Computed values

## the gas-phase dissociative ionization e⁻ + Hdmae → NMe2⁺ (rearranged) + CH2CH2OH + 2 e⁻, parent molecule: 2-dimethylaminoethanol
ωB97M-V//ωB97X-D3(BJ) results
thermodynamic threshold energy at 0 K: 9.15 eV